Computed values

We ran DFT (r2SCAN) on the bcc W(110) / C54 TiSi2(001) junction (named from the bottom of the stack upward, surface meshes matched 11:4, strained up to 1.7% to fit, 12° angle between close-packed rows of adjacent crystals, a and c taken as the shortest and longest axes) (remark: an idealized interface) and found that its interlayer spacing (between the lower W and the upper TiSi2) is 2.25 Å, its shortest W-Si distance (between the lower W and the upper TiSi2) is 2.46 Å and its shortest W-Ti distance (between the lower W and the upper TiSi2) is 2.57 Å.
We ran B2GP-PLYP-D3(BJ)//ωB97X-D3(BJ) on the gas-phase dissociative ionization e⁻ + Zn(SiCl3)Cl → ZnCl⁺ + SiCl3 + 2 e⁻ (remark: not checked against measurements) and found that its thermochemical threshold energy at 0 K is 11.95 eV.
When a full inhibitor layer of butanethiol (bound by BuSH + OH* → C4H9S* + H2O) on hydroxylated rutile SnO2(110), with 4.7 terminal OH and 4.7 bridging OH per nm² (1.29 nm² cell, 3.1 molecules per nm²) is calculated with rev-vdW-DF2//r2SCAN+rVV10 (remark: r2SCAN+rVV10 missed its lab check on layers' densities and losses; this layer may not form), the mean reaction energy per molecule is -0.22 eV and the reaction energy of putting back the most weakly held molecule is -0.12 eV.
When gaseous SeBr3 (name: selenium tribromide) is calculated with CCSD(T)//ωB97X-D3(BJ) (remark: not checked against measurements), the vertical ionization energy is 8.76 eV, the adiabatic ionization energy is 7.83 eV, the vertical electron affinity is 3.07 eV, the adiabatic electron affinity is 3.98 eV and the anion vertical detachment energy is 4.25 eV.
We ran RPBE on rescaled rev-vdW-DF2 geometries on Ga in place of one Co atom 4.3 Å below the Co/Si-terminated CoSi(100) surface (remark: the same calculation in rev-vdW-DF2 missed its lab check on pure metals; the clean slab may be magnetic) and found that its substitution energy (Ga taken from gaseous GaH3 minus 3/2 H2, Co returned to ferromagnetic solid Co) is 1.32 eV.
We ran RPBE on a single Mo adatom on a coherently strained Cu bilayer on a substrate of Rh(111) (remark: not checked against measurements; the adatom is metastable, as it's lower once it enters or rearranges the surface; functionals disagree on its spin; the added element's arrangement is assumed) and found that its hopping diffusion barrier in the easiest direction is 0.005 eV.
When B on the Ga site in hexagonal GaN (total magnetic moment 1 μB for q = +1 and 0 μB for q = 0) is calculated with HISS, the mass-weighted displacement ΔQ between the charge states (+1/0) is 4.10 amu^½ Å and the largest displacement of an atom between the charge states (+1/0) is 0.58 Å.
We ran RPBE ΔSCF on r2SCAN+rVV10 geometries on an N atom (bonded to 2 O) of intact adsorbed NO2 on clean Cu(111) (adsorbed at an areal density of 1.14/nm²) and found that its core-level N 1s binding energy (from the Fermi level, calibrated to one measured line) is 400.47 eV.
We ran r2SCAN+rVV10 on a loss peak (mostly the C-H stretch of CH3 bonded to N) in the infrared difference spectrum (after less before, reacting groups only, field normal to the surface, 20 cm-1 line width) of the step O-H* + O-SiMe2(NMe2)* → (O)2SiMe2* + HNMe2 (earlier: SiMe2(NMe2)2 binds at O-H and loses NMe2 as HNMe2) on amorphous SiO$_2$ surface with 4.1 OH groups per nm² (1.5 nm² supercell) (remark: not checked against measurements; one small patch, and a learned potential made the glass; the product may have lower forms) and found that its infrared intensity lost (per cell, as that of one line of the same height) is 13 km/mol.
When the reaction Ti(CH3NCH2)(N(CH3)2)* → Ti(N(CH3)2)* + CH3NCH2* on N/Ti-terminated TiN(100) is calculated with rev-vdW-DF2 (remark: this method missed its lab check; the top lies below the separated reactants or products), the activation barrier from the adsorbed reactant is 2.05 eV.
We ran LC-ωPBE-D3(BJ)/SMD//B3LYP-D4 on the H$_2$O$_2$ + GeH(GeH$_3$)$_2$(SiH$_3$) reaction yielding H$_2$O + GeH(GeH$_3$)$_2$(OSiH$_3$) in water (1 molar in pure water, molecules treated as undissociated, explicit solvent omitted) (remark: checked against only a few measurements) and found that its Gibbs energy of reaction at 25 °C is -407.7 kJ/mol.
When the gas-phase reaction Zr(MeCp)2Me(OMe) + H2O → Zr(MeCp)2Me(OH) + MeOH is calculated with PBE0-D3(BJ) (remark: not checked against measurements), the reaction enthalpy at 298 K is 12.8 kJ/mol and the reaction entropy at 298 K and 1 bar is 13 J/(mol K).
We ran r2SCAN with HSE06 band edges on Mo on the Dy site in Dy$_2$O$_3$ (Ia$\bar{3}$) (at the 8a Wyckoff position, CN = 6 (O), d$_{avg}$ = 2.28 Å, Δμ$_i$ = 0 for all exchanged species, referenced to the pure elements) (remark: the guest's 4f shell is frozen; not checked against measurements) and found that its formation energy with Fermi level in mid gap is 4.72 eV and its most stable charge with Fermi level in mid gap is 2 e.
When WOF$_4$ + Al(CH$_3$)$_3$ → WO(CH$_3$)F$_3$ + Al(CH$_3$)$_2$F (gas-phase ligand exchange) is calculated with r2SCAN-D4//ωB97X-D3(BJ) (remark: not checked against measurements), the transition-state enthalpy at 298 K (relative to the separated reactants, singlet path, step 2 of 2) is -41.3 kJ/mol.
When an otherwise clean Ta(110) slab with adsorbed Hf(N(CH3)2)4 (not dissociated, surface concentration 0.81E14 cm-2) is calculated with r2SCAN+rVV10, the deformation energy of the surface is 0.75 eV, the deformation energy of the adsorbate is 1.64 eV, the interaction energy of the deformed adsorbate and surface is -5.89 eV and the nonlocal dispersion term of the adsorption energy is -1.25 eV.
We ran ωB97M-V//ωB97X-D3(BJ) on gaseous C6H5ClN (SMILES [NH]c1ccc(Cl)cc1) (remark: not checked against measurements) and found that its adiabatic electron affinity is 1.81 eV.
When the Mn(CO)4(NO) crystal (2 formula units per primitive cell of the C2/c molecular crystal) is calculated with r2SCAN+rVV10//rev-vdW-DF2 (remark: the same calculation in rev-vdW-DF2 missed its lab check on differences between like compounds; the crystal's bond lengths may be wrong, to judge by measurements), the static sublimation energy (no vibrations) is 66.3 kJ/mol and the sublimation enthalpy at 298 K is 61.5 kJ/mol.
When the intermediate in the aqueous cleavage of the Si-Si bond of SiH(SiH3)2-SiH3 (a cluster model of silicon) by H2F3⁻ (3 further explicit waters, etchant at 1 mol/L, associative path; at this point: adduct) is calculated with B3LYP-D4/C-PCM, the Si-Si distance (bond to the leaving group) is 2.466 Å, the Si-F distance (new bond) is 1.954 Å and the angle between the new bond and the bond to the leaving group is 176 degrees.
We ran harmonic transition-state theory on optB88-vdW//rev-vdW-DF2 on the CCCCC* → CCCC* + C* step on the Al-terminated (001) facet of θ-CuAl$_2$ (remark: the same calculation in rev-vdW-DF2 missed its lab check on barriers; the surface itself rearranges) and found that its log10 of the forward rate constant in s⁻¹ (200 °C) is -5.4, its log10 of the forward rate constant in s⁻¹ (300 °C) is -2.2, its log10 of the forward rate constant in s⁻¹ (400 °C) is 0.0 and its log10 of the backward rate constant in s⁻¹ (300 °C, per site at unit coverages) is 1.9.
We ran DD-RSH-CAM on Mg on In's site in bixbyite In2O3 (Ia-3) (on the 24d site with 6 O neighbours at a mean 2.19 Å) (remark: this charge state isn't settled) and found that its distance from the Mg atom to its nearest neighbour, O (charge +3) is 1.96 Å, its displacement of the Mg atom from the lattice site (charge +3) is 0.47 Å, its distance from the Mg atom to its nearest neighbour, O (charge +2) is 2.05 Å, its displacement of the Mg atom from the lattice site (charge +2) is 0.22 Å, its distance from the Mg atom to its nearest neighbour, O (charge +1) is 2.07 Å and its displacement of the Mg atom from the lattice site (charge +1) is 0.22 Å.
When yttrium-doped HfO$_2$ in the polar Pca2_1 phase, Y on 6.25% of cation sites with compensating V_O on 1.56% of O sites ((111) film, 0% biaxial strain, one Hf$_{30}$Y$_2$O$_{63}$ SQS) is calculated with DFT-LDA (remark: not checked against measurements), the calculated band gap (counting any defect levels) is 3.38 eV.
We ran ωB97X-D3(BJ) on gaseous ScOF⁺ (doublet, cation of: fluorooxoscandium) and found that its Sc-O distance is 1.852 Å, its Sc-F distance is 1.761 Å and its F-Sc-O angle is 112 degrees.
When an In atom (bonded to 6 O; 3.95 Å from the defect) at interstitial H (charge +1; as a hydroxyl; nearest metals Zn at 2.5 Å, In at 2.6 Å, In at 2.7 Å, In at 2.9 Å and In at 3.2 Å) in amorphous In-Ga-Zn-O (In:Ga:Zn = 2:1:1) is calculated with DFT (r2SCAN) (remark: not checked against measurements; a learned potential made the glass; without the cell's charged background, about 0.2 eV higher per unit of positive charge; with the core hole its sign may differ), the initial-state In 1s binding-energy shift (relative to its element's mean in the defect-free film) is -0.25 eV and the initial-state In 1s binding-energy shift (relative to the same atom without the defect) is 0.01 eV.
When the gas-phase reaction SnCl2(OH)2 → SnCl(OH)2 + Cl is calculated with PBE0-D3(BJ), the Sn-Cl distance to the leaving ligand in the reactant is 2.306 Å, the total Wiberg-Mayer bond order to the leaving ligand is 0.82, the relaxed force constant of the bond that breaks is 233 N/m, the Bader charge on the leaving ligand in the reactant is -0.56 e and the electronic dissociation energy to unrelaxed fragments is 367 kJ/mol.